[ωB97M-V/C-PCM//B3LYP-D4 with no outer waters and a literature proton hydration energy] protolytic equilibrium [Zr(C3H2O4)(OH)2(H2O)3] ⇌ H⁺ + [Zr(C3H2O4)(OH)3(H2O)]⁻ + H2O in aqueous medium, ligand, in any protonation state: malonate (remark: the same calculation in ωB97M-V/SMD missed its lab check): negative base-10 logarithm of the acid dissociation constant at 25 °C = 0.0
[PBE0-D3(BJ)/SMD//B3LYP-D4 with 12 explicit outer waters] aqueous deprotonation with ligand loss [MoO(OH)2(H2O)3]⁺ → [MoO(OH)3(H2O)] + H2O + H⁺ (remark: the same calculation in ωB97M-V/SMD missed its lab check; the method's mean absolute error on like measurements is 2.2 log units): negative base-10 logarithm of the acid dissociation constant at 25 °C = 0.2
[r2SCAN-D4/SMD//B3LYP-D4 with 12 explicit outer waters] reaction [MoO2(C2H4NO2)(C2H5NO2)(OH)](aq) ⇌ [MoO3(C2H4NO2)(C2H5NO2)]⁻(aq) + H⁺(aq), ligand, in any protonation state: glycinate (remark: the same calculation in ωB97M-V/SMD missed its lab check; the method's mean absolute error on like measurements is 2.6 log units): negative base-10 logarithm of the acid dissociation constant at 25 °C = -0.6
[ωB97M-V/SMD//B3LYP-D4 with 12 explicit outer waters plus a DLPNO-CCSD(T) correction found without them] reaction [Ag(C6H5N3)(H2O)3]⁺ ⇌ [Ag(C6H4N3)(H2O)] + 2 H2O + H⁺ in aqueous solution, ligand, in any protonation state: benzotriazole (remark: the same calculation in ωB97M-V/SMD missed its lab check; the method's mean absolute error on like measurements is 1.9 log units): negative base-10 logarithm of the acid dissociation constant at 25 °C = 3.4
[ωB97M-V/SMD//B3LYP-D4 with no outer waters and a literature proton hydration energy] reaction [WO2F(OH)(H2O)2](aq) ⇌ [WO2F(OH)2(H2O)]⁻(aq) + H⁺(aq) (remark: this method missed its lab check; the method's mean absolute error on like measurements is 4.1 log units): negative base-10 logarithm of the acid dissociation constant at 25 °C = 0.9, ΔG° of reaction at 25 °C = 5.2 kJ/mol
[ωB97M-V/SMD//B3LYP-D4 with 12 explicit outer waters] dissociation of [Fe(H2O)6]³⁺ into [Fe(OH)(H2O)5]²⁺ and H⁺ in water (remark: this method missed its lab check; the method's mean absolute error on like measurements is 1.6 log units): negative base-10 logarithm of the acid dissociation constant at 25 °C = 1.7, ΔG° of reaction at 25 °C = 9.8 kJ/mol
[ωB97M-V/C-PCM//B3LYP-D4 with no outer waters and a literature proton hydration energy] H⁺ dissociation from CH3N4⁺ (the conjugate acid of CH2N4) in aqueous medium, ligand, in any protonation state: tetrazolate (remark: the same calculation in ωB97M-V/SMD missed its lab check): negative base-10 logarithm of the acid dissociation constant at 25 °C = -8.8
[ωB97M-V/SMD//B3LYP-D4 with no outer waters and a literature proton hydration energy] aqueous equilibrium [Sc(NH3)(H2O)7]³⁺ ⇌ [Sc(NH3)(OH)(H2O)4]²⁺ + 2 H2O + H⁺ (remark: this method missed its lab check; the method's mean absolute error on like measurements is 4.1 log units): negative base-10 logarithm of the acid dissociation constant at 25 °C = -4.0, ΔG° of reaction at 25 °C = -22.8 kJ/mol
[ωB97M-V/SMD//B3LYP-D4 with 12 explicit outer waters plus a DLPNO-CCSD(T) correction found without them] aqueous equilibrium [Ti(H2O)7]⁴⁺ ⇌ [Ti(OH)(H2O)5]³⁺ + H2O + H⁺ (remark: the same calculation in ωB97M-V/SMD missed its lab check; the method's mean absolute error on like measurements is 1.9 log units): negative base-10 logarithm of the acid dissociation constant at 25 °C = -19.5
[LC-ωPBE-D3(BJ)/SMD//B3LYP-D4 with no outer waters and a literature proton hydration energy] reaction [NbO(C2H4NO2)(OH)2(H2O)](aq) ⇌ [NbO(C2H4NO2)(OH)3]⁻(aq) + H⁺(aq), ligand, in any protonation state: glycinate (remark: the same calculation in ωB97M-V/SMD missed its lab check; the method's mean absolute error on like measurements is 4.1 log units): negative base-10 logarithm of the acid dissociation constant at 25 °C = 9.8
[ωB97M-V/C-PCM//B3LYP-D4 with no outer waters and a literature proton hydration energy] dissociation of [Zn(HSO4)(H2O)5]⁺ into [Zn(SO4)(H2O)5] and H⁺ in aqueous solution, ligand, in any protonation state: sulfate (remark: the same calculation in ωB97M-V/SMD missed its lab check): negative base-10 logarithm of the acid dissociation constant at 25 °C = -4.5
[LC-ωPBE-D3(BJ)/SMD//B3LYP-D4 with no outer waters and a literature proton hydration energy] dissociation of [Cr(C6H5N3)(H2O)5]³⁺ into [Cr(C6H5N3)(OH)(H2O)4]²⁺ and H⁺ in water, ligand, in any protonation state: benzotriazole (remark: the same calculation in ωB97M-V/SMD missed its lab check; the method's mean absolute error on like measurements is 4.1 log units): negative base-10 logarithm of the acid dissociation constant at 25 °C = -2.3